DFT results

formula, space group, case, theory, remark, result
bcc Fe, Im-3m, "(111) surface, 9.0 Å film", DFT (PBEsol), -, magnetization M 2.5 μB per atom
triclinic Bi2Sb4Se2Te7, "P1, No. 1", "Hf replacing Bi (Hf_Bi) (next to 2 Se and 4 Te), 1-in-4 replacement", DFT (PBEsol), -, computed widest band gap in the vicinity of the Fermi level 0.333 eV; computed energy separation between the highest filled and lowest empty states 0.000 eV
rhombohedral Ti2NiCoO6, "R3, No. 146", "neutral Ti-site vacancy (V_Ti) (site 2 of 2), simulation box of 40 atoms", PBE0, not the ground state, computed energy separation between the highest filled and lowest empty states 3.160 eV; total spin moment m_s of the cell 20 Bohr magnetons; largest local spin magnetic moment μ_spin 2.941 Bohr magnetons
rhombohedral Ge5Si9, "R3m, No. 160", "As replacing Ge (As_Ge) (site 1 of 5), 1-in-15 replacement", AM05, doubtful: it includes the strain energy of another functional's geometry, energy of substitution 0.6 eV